Simulation summary

We ran r2SCAN on r2SCAN+rVV10 geometries on intact adsorbed CoCp(CO)2 on α-cristobalite SiO2(101) with 4.9 single silanols per nm² (coverage 0.61 per nm²) and found that its vacuum-level shift upon adsorption (vs. the adsorbate-free surface) is -0.57 eV.